compound; system; method; remark; result
thermal ALD of NiSi on Ni/Si-terminated NiSi(111) from Ni(dmap)2, then SiH3CH3; doses: 10 Pa for 2 s then 100 Pa for 10 s, with 5 s purges, dmap: 1-dimethylamino-2-propoxide; a mean-field microkinetic model on rev-vdW-DF2 (worse than guessing on published processes); "this model missed its lab check; the precursor already loosens a ligand as it lands; the model has no sink for the precursor's carbon, so any that stays limits growth; saturation is unsure, as dense layers rebuild the surface; self-limited growth, off the film's composition, with solid C favoured; not yet steady"; "net areal density of Ni atoms added per cycle at 400 °C 0.37 atoms/nm²; net areal density of Si atoms added per cycle at 400 °C 0.74 atoms/nm²"
thermal ALD of NiSi2 on Si-terminated NiSi2(111) from NiCl2, then SiH3CH3; doses: 10 Pa for 2 s then 100 Pa for 10 s, with 5 s purges; a mean-field microkinetic model on optB88-vdW//rev-vdW-DF2 (worse than guessing on published processes); "this model missed its lab check; growth from the precursor alone may be false; some by-products' volatility is assumed; saturation is unsure, as dense layers rebuild the surface; self-limited growth, off the film's composition"; "net areal density of Ni atoms added per cycle at 200 °C 0.91 atoms/nm²; net areal density of Si atoms added per cycle at 200 °C 0.00 atoms/nm²; net areal density of Ni atoms added per cycle at 300 °C 4.5 atoms/nm²; net areal density of Si atoms added per cycle at 300 °C 1.8 atoms/nm²"